Simulation summary

Task: estimate the MS1 result for a neutral Cl-on-Br antisite in Cs2RuCl2Br4 [I4/mmm] (36-atom cell).
Answer: total magnetization of the cell 7.999 Bohr magnetons and largest atomic spin magnetic moment 1.567 Bohr magnetons

Q: What does rev-vdW-DF2 give for the Ag2CdSiS3Te (010) surface [No. 8] (15.7 Å film)?
A: The theoretical lowest direct band-gap energy E_dir is 1.208 eV.

Q: What does PBEsol give for a P dopant on a Ge site (PGe) (next to 2 Ge and 2 Si) in Sn2SiGe3 [No. 25] (1 in 12) (remark: doubtful)?
A: The substitution energy is 0.35 eV.

Task: estimate the r2SCAN+D3(BJ) result for a neutral S vacancy in Zr5Sn3S [P63/mcm] (36-atom cell, from the pure elements) (remark: doubtful: it includes the strain energy of another functional's geometry).
Answer: E_form 3.21 eV

Task: estimate the HSE12 result for Z phase (NbCrN).
Answer: density of states N(E) averaged over approximately EF ± 0.4 eV 0.280 states/eV per atom

Q: What does MS1 give for Sb substituting for Ge in GeSi7 [C2/m] (1 in 6) (remark: doubtful: it includes the strain energy of another functional's geometry)?
A: The substitution energy is 1.34 eV.

Q: What does PBEsol give for a Cu dopant on a Ge site (CuGe) in MnCo2Ge [No. 225] (1 in 8)?
A: The density of states N(E) averaged over approximately EF ± 0.4 eV is 0.493 states/eV per atom, the spin polarization near the Fermi level is 57.66 %, the total magnetization of the cell is 37.13 Bohr magnetons and the largest atomic spin magnetic moment is 2.892 Bohr magnetons.

Q: What does r2SCAN give for VWMoPd [No. 107] (remark: doubtful: the average over energy may be far from the value at the Fermi level itself, and can even change the other way)?
A: The density of states N(E) averaged over approximately EF ± 0.4 eV is 0.670 states/eV per atom.

Task: estimate the r2SCAN result for the CaLa (110) surface [No. 129] (7.9 Å film).
Answer: density of states N(E) averaged over approximately EF ± 0.2 eV 1.368 states/eV per atom

Q: What does r2SCAN give for the (0001) surface of Ni3Sn-type La3Al [P63/mmc] (5.4 Å film)?
A: The E_surf is 0.82 J/m^2.

Task: estimate the HISS+SOC result for a (100) slab of KLiS (about 13 Å thick).
Answer: valence band maximum below the vacuum level 4.96 eV

Q: What does PBEsol give for the (10-10) surface of Mg3Y3Pd2Au [P-62m] (6.4 Å film)?
A: The E_surf is 1.26 J/m^2.